formula & case & functional & unpaired spin population on the terminal H of the central Ru from Hirshfeld analysis & Hirshfeld spin on the bound CO \\
\hline
gaseous RuCpH(CO)⁻ & doublet, anion of: carbonyl(cyclopentadienyl)hydridoruthenium & ωB97X-D3(BJ) & 0.02 & 0.08 \\